Calculated properties

DFT-r2SCAN gives the complex formed by an interstitial hydrogen atom and a barium dopant on a hafnium site in monoclinic hafnium dioxide (space group No. 14) (charge -1) (remark: such values missed their lab check) an initial-state O 1s core-level binding energy shift relative to the pristine crystal for an atom 1.4 Å from the defect center of 0.87 eV, an initial-state O 1s core-level binding energy shift relative to the pristine crystal for an atom 2.1 Å from the defect center of -0.51 eV, an initial-state O 1s core-level binding energy shift relative to the pristine crystal for an atom 2.3 Å from the defect center of -0.71 eV, an initial-state O 1s core-level binding energy shift relative to the pristine crystal for an atom 2.4 Å from the defect center of -0.60 eV, an initial-state O 1s core-level binding energy shift relative to the pristine crystal for an atom 2.5 Å from the defect center of -0.04 eV and an initial-state O 1s core-level binding energy shift relative to the pristine crystal for an atom 3.1 Å from the defect center of -0.88 eV.